Simulation summary

Calculations on ScNbSi (I4/mmm, No. 139) with r2SCAN yield an Im ε_inter at ħω = 3 eV of 13 and an Im ε_inter at ħω = 5 eV of 7.0.

With r2SCAN, we obtain for CeRh3B2 (P6/mmm) an Im ε_inter at ħω = 3 eV of 17 and an Im ε_inter at ħω = 5 eV of 8.7.